Computed values

alpha-alumina
functional: PBE0
formation enthalpy: -3.2 eV/atom
experiment: formation enthalpy = -1669.8 kJ/mol (α, 298 K)

monoclinic HgSnS3 (No. 11)
functional: DFT-HSE06
HSE06 hole complexity factor: 6.2
mh* in the lightest direction (HSE06): 0.17 mₑ
minimum vertical separation between the two highest valence bands near the VBM (HSE06): 0.20 eV
assured HSE06 complexity factor for holes: 5.4
assured m*_DOS,h (HSE06): 1.25 mₑ

double perovskite Ba2CaTeO6
functional: DFT-HSE06
high-frequency dielectric constant: 3.53
frequency of the lowest-lying optic mode at the zone centre: -34 cm-1
highest Γ-point phonon frequency including LO–TO splitting: 764 cm-1

hexagonal LaPt2B (No. 180), (20-21) surface
functional: DFT-r2SCAN
specific surface energy: 1.4 J/m²

orthorhombic strontium yttrium oxide (SrY2O4) (No. 62)
functional: r²SCAN+rVV10
D_calc: 5.40 g/cm³
energy above the convex hull of competing phases: -20 meV per atom
cohesive energy: 6.82 eV/atom
experiment: density = 5.28 g/cm³ (polycrystal, 298 K, 98.8% dense, geometric measurement)

tetragonal Ti2ZnAl (No. 123), (111) surface
functional: DFT-r2SCAN
specific surface energy: 1.8 J/m²

tetragonal BeZnSn2As4 (No. 82), (102) surface
functional: r²SCAN+rVV10
specific surface energy: 0.9 J/m²

cubic Zr6Ru7Al16 (No. 225)
functional: DFT-r2SCAN
modulus of elasticity in shear: 77 GPa
E: 198 GPa